DFT results

* YPt5Te (P4/mmm): r²SCAN+SOC DOS within ~0.2 eV of EF 0.444 states/eV per atom
* tungsten aluminum gallium sulfide W2AlGaS8 (No. 8): TM (remark: doubtful: the gap is so narrow that the bands may be crossed or inverted) calculated energy band gap 0.0 eV
* potassium scandium indium oxide K2ScInO4 (No. 10): LDA heat of formation -2.5 eV per atom
* V-Cr-Pt compound VCrPt4 (No. 47): r²SCAN (remark: doubtful) total magnetic moment per atom 0.2 μB/atom
* La6As2SbBi3 (No. 12): TM (remark: doubtful: it includes the strain energy of another functional's geometry) heat of formation -1.3 eV per atom
* Ca2C4N4SeS3 (No. 1): GGA-PBEsol bulk modulus B 31 GPa
* strontium magnesium silicide SrMgSi3 (No. 119): rSCAN (remark: doubtful: it includes the strain energy of another functional's geometry) heat of formation -0.1 eV per atom
* Pb2NH (P-3m1): PET-MAD-S 1.6 (machine-learned potential) bulk modulus B 48 GPa